DFT results

Within ωB97M-V//ωB97X-D3(BJ), the gas-phase dissociation Ti(NHMe)(NMe2)3⁻ → Ti(NHMe)(NMe2)2 + NMe2⁻ (remark: not checked against measurements) is found to have a fragmentation energy at 0 K of 3.23 eV.

the gas-phase dissociation Co(CO)2(NO)(SMe2)⁻ (in loosely held pieces) → Co(CO)2(SMe2)⁻ + NO was studied in ωB97M-V//ωB97X-D3(BJ) (remark: not checked against measurements; the double hybrid and the other functionals disagree; spin-contaminated), where its fragmentation energy at 0 K equals 1.91 eV.

the gas-phase dissociation Sc(NH2)(NEtMe)2⁻ → Sc(NH2)(NEtMe) + NEtMe⁻ was studied in ωB97M-V//ωB97X-D3(BJ) (remark: not checked against measurements), where its fragmentation energy at 0 K equals 3.26 eV.

the gas-phase dissociation Hf(NiPr2)(OMe)3⁺ → Hf(NiPr2)(OMe)2 + OCH3⁺ (rearranged) was studied in ωB97M-V//ωB97X-D3(BJ) (remark: not checked against measurements), where its fragmentation energy at 0 K equals 5.44 eV.

Within ωB97M-V//ωB97X-D3(BJ), the gas-phase dissociation Ni(CO)2(NCMe)⁺ (rearranged) → Ni(CO)2 + MeCN⁺ (NCMe: acetonitrile) (remark: not checked against measurements; unsure, as CCSD(T) disagrees; the double hybrid and the other functionals disagree) is found to have a fragmentation energy at 0 K of 6.59 eV.

the gas-phase dissociation LaH(NMe2)2⁻ → La(NMe2)2⁻ + H was studied in ωB97M-V//ωB97X-D3(BJ) (remark: not checked against measurements), where its fragmentation energy at 0 K equals 2.70 eV.

the gas-phase dissociation Ga(OH)(Me-amd)2⁺ → Ga(Me-amd)2 + OH⁺ (Me-amd: N,N'-dimethylacetamidinato) was studied in ωB97M-V//ωB97X-D3(BJ) (remark: not checked against measurements), where its fragmentation energy at 0 K equals 10.57 eV.

the gas-phase dissociation InCp3⁻ (rearranged) → InCp2 + Cp⁻ was studied in ωB97M-V//ωB97X-D3(BJ) (remark: not checked against measurements), where its fragmentation energy at 0 K equals 1.64 eV.

the gas-phase dissociation BCl2(hmds)⁺ → BCl(hmds) + Cl⁺ (hmds: bis(trimethylsilyl)amido) was studied in ωB97M-V//ωB97X-D3(BJ) (remark: not checked against measurements), where its fragmentation energy at 0 K equals 9.51 eV.

the gas-phase dissociation PdMe2(PMe3)⁻ → PdMe(PMe3) + CH3⁻ was studied in ωB97M-V//ωB97X-D3(BJ) (remark: not checked against measurements), where its fragmentation energy at 0 K equals 2.17 eV.

Within ωB97M-V//ωB97X-D3(BJ), the gas-phase dissociation Te(NH2)(NEt2)⁺ → Te(NH2) + NEt2⁺ (rearranged) (remark: not checked against measurements; the ion is at best metastable) is found to have a fragmentation energy at 0 K of -0.20 eV.

Within ωB97M-V//ωB97X-D3(BJ), the gas-phase dissociation Ge(hmds)(OH)⁻ → Ge(hmds)⁻ + OH (hmds: bis(trimethylsilyl)amido) (remark: not checked against measurements) is found to have a fragmentation energy at 0 K of 4.03 eV.

Within ωB97M-V//ωB97X-D3(BJ), the dissociation of gaseous TeCl(NiPr₂)⁺ into Te(NiPr₂) and Cl⁺ (remark: not checked against measurements; the ion is at best metastable) is found to have a fragmentation energy at 0 K of 8.12 eV.

the gas-phase dissociation Hf(GeH3)(NMe2)3⁺ → Hf(NMe2)3 + GeH3⁺ was studied in ωB97M-V//ωB97X-D3(BJ) (remark: not checked against measurements), where its fragmentation energy at 0 K equals 3.46 eV.

the gas-phase dissociation Mg(OH)(acac)⁺ → Mg(OH) + acac⁺ (rearranged) (acac: acetylacetonato) was studied in ωB97M-V//ωB97X-D3(BJ) (remark: not checked against measurements), where its fragmentation energy at 0 K equals 4.98 eV.

the gas-phase dissociation Cr(CO)4(NCMe)⁻ (rearranged) → Cr(CO)4⁻ + MeCN (NCMe: acetonitrile) was studied in ωB97M-V//ωB97X-D3(BJ) (remark: not checked against measurements; the ion may have a lower form), where its fragmentation energy at 0 K equals 0.90 eV.

the gas-phase dissociation PtCl2(PMe3)⁻ → PtCl2⁻ + PMe3 was studied in ωB97M-V//ωB97X-D3(BJ) (remark: not checked against measurements), where its fragmentation energy at 0 K equals 1.07 eV.

Within ωB97M-V//ωB97X-D3(BJ), the gas-phase dissociation Te(NHMe)(NEtMe)⁺ → Te(NHMe)⁺ + NEtMe (remark: not checked against measurements; a ground state's spin is unsure; spin-contaminated; the ion is at best metastable) is found to have a fragmentation energy at 0 K of 2.44 eV.

Within ωB97M-V//ωB97X-D3(BJ), the gas-phase dissociation SeMe(tBu)⁻ (in loosely held pieces) → SeMe + tBu⁻ (remark: not checked against measurements; the ion is at best metastable) is found to have a fragmentation energy at 0 K of 2.07 eV.

the gas-phase dissociation Ni(OH)(dmap)⁺ → Ni(dmap)⁺ + OH (dmap: 1-dimethylamino-2-propoxo) was studied in ωB97M-V//ωB97X-D3(BJ) (remark: not checked against measurements), where its fragmentation energy at 0 K equals 2.44 eV.

Within ωB97M-V//ωB97X-D3(BJ), the gas-phase dissociation LaPhCl2⁻ (rearranged) → LaCl2 + Ph⁻ (remark: not checked against measurements) is found to have a fragmentation energy at 0 K of 3.43 eV.

Within ωB97M-V//ωB97X-D3(BJ), the gas-phase dissociation VCl3(NEt2)⁻ → VCl3 + NEt2⁻ (remark: not checked against measurements) is found to have a fragmentation energy at 0 K of 4.99 eV.

Within ωB97M-V//ωB97X-D3(BJ), the gas-phase dissociation Mg(EtCp)(NH2)⁻ → Mg(NH2)⁻ + EtCp (remark: not checked against measurements; the ion is at best metastable) is found to have a fragmentation energy at 0 K of 2.34 eV.

the gas-phase dissociation P(NMe2)⁺ → P + NMe2⁺ (rearranged) was studied in ωB97M-V//ωB97X-D3(BJ) (remark: not checked against measurements), where its fragmentation energy at 0 K equals 1.88 eV.

Within ωB97M-V//ωB97X-D3(BJ), the gas-phase dissociation HfBr(NMe2)3⁺ → HfBr(NMe2)2 + NMe2⁺ (rearranged) (remark: not checked against measurements) is found to have a fragmentation energy at 0 K of 2.51 eV.

Within ωB97M-V//ωB97X-D3(BJ), the gas-phase dissociation WCl5(OtBu)⁻ → WCl5⁻ + OtBu (remark: not checked against measurements; far from the other functionals) is found to have a fragmentation energy at 0 K of 3.17 eV.

Within ωB97M-V//ωB97X-D3(BJ), the gas-phase dissociation NbCl4(NHtBu)⁺ → NbCl3(NHtBu) + Cl⁺ (remark: not checked against measurements; the ion is at best metastable) is found to have a fragmentation energy at 0 K of 7.17 eV.

the gas-phase dissociation Ni(allyl)(hfac)⁺ (rearranged) → Ni(allyl)⁺ + hfac (hfac: hexafluoroacetylacetonato) was studied in ωB97M-V//ωB97X-D3(BJ) (remark: not checked against measurements), where its fragmentation energy at 0 K equals 3.31 eV.

Within ωB97M-V//ωB97X-D3(BJ), the gas-phase dissociation Ti(tBu)(OMe)3⁺ → Ti(OMe)3⁺ + tBu (remark: not checked against measurements) is found to have a fragmentation energy at 0 K of 1.64 eV.

Within ωB97M-V//ωB97X-D3(BJ), gas-phase fragmentation of the VCl₃(NiPr₂)⁻ anion to Cl⁻ and neutral VCl₂(NiPr₂) (remark: not checked against measurements) is found to have a fragmentation energy at 0 K of 2.58 eV.

Within ωB97M-V//ωB97X-D3(BJ), the Cr(CO)₅⁺ + PF₃ dissociation channel of isolated Cr(CO)₅(PF₃)⁺ (remark: not checked against measurements; far from the other functionals; the double hybrid and the other functionals disagree; a ground state's spin is unsure) is found to have a fragmentation energy at 0 K of 1.25 eV.

the gas-phase dissociation V(NtBu)Br3⁺ → V(NtBu)Br2⁺ + Br was studied in ωB97M-V//ωB97X-D3(BJ) (remark: not checked against measurements), where its fragmentation energy at 0 K equals 1.64 eV.